Calculated properties

[HSE] monoclinic HfO2 [P21/c], S on O's site next to Ti on Hf's site, charge +1, spin 1/2, on the O site with 3 Hf at a mean 2.08 Å, about C1 symmetry, nucleus: Hf with 6 O at 2.07 to 2.19 Å and 1 S at 2.49 Å, 2.49 Å from the atom with the most spin (remark: this charge is never the stable one; the isotropic part lacks core polarization): ¹⁷⁷Hf HFC principal value Aii (lowest in magnitude) = -10.8 MHz, principal component of A(¹⁷⁷Hf) with the second-largest magnitude = -11.4 MHz, ¹⁷⁷Hf A-tensor eigenvalue of largest magnitude = -13.2 MHz